Calculated properties

Within B3LYP-D4/C-PCM with no outer waters, the aqueous species Cu(NH₂OH)₃(H₂O)₃²⁺ (octahedral, doublet, ligand bound by 1 O on N and 2 amine N, protonated at O on N ×2 and amine N; ligand, in any protonation state: hydroxylamine) is found to have a length of the O–H bond to the most positive H atom of 0.972 Å, an E_ZPE of 536.4 kJ mol⁻¹ and a coordination number of copper of 6.
Within B3LYP-D4/C-PCM with no outer waters, [TiO(C₃H₃O₄)(H₂O)₃]⁺ dissolved in water (distorted octahedral, singlet, ligand bound by 2 carboxyl O, protonated at carboxyl O; ligand, in any protonation state: malonate) is found to have a length of the O–H bond to the most positive H atom of 0.972 Å, an E_ZPE of 376.4 kJ mol⁻¹ and a coordination number of titanium of 6.